First-principles data

With harmonic transition-state theory on optB88-vdW//rev-vdW-DF2, we obtain for the reaction Rh(CH2CHCHCH2)(Cp)* → Rh(cyclo[CCHCHCHCH])(CH2CHCHCH2)* + H* on Rh(111) precovered with 12.7 H per nm² (1.57 nm² cell) (remark: the same calculation in rev-vdW-DF2 missed its lab check on clean surfaces' barriers; the barrier may be too high, as the path starts above the reactants' lowest state; may be too fast, as any rise to the separated fragments isn't counted) a log10 of the reactive sticking probability at 300 °C, assuming no blocking by the layer of 0.0.